Computed values

0.25 ML O(hcp)/Ru(0001)-(2×2), surface Ru atom (bonded to 9 Ru, and to N of the adsorbate; 1.1 Å below the adsorbate-free surface's top heavy atom) beside intact adsorbed NMe3, coverage 0.99 per nm² / r²SCAN on r²SCAN+rVV10 geometries / net Bader charge of the ruthenium atom in the ground state 0.11 e / QTAIM charge of Ru in the presence of the core hole, including the hole's charge -0.17 e